Calculated properties

- rhombohedral SnB2TiS6 (No. 148): LDA (remark: without LO-TO splitting) top zone-centre optical mode 833 cm⁻¹
- orthorhombic SnCdSeTe (No. 31): rVV10 mass per unit volume 6.298 g/cc, average nearest-neighbor distance 2.987 Å, lattice parameter a 4.328 Å, cell length b 12.31 Å, c 4.333 Å, Cd-site bond length averaged over the 3 nearest neighbours 3.020 Å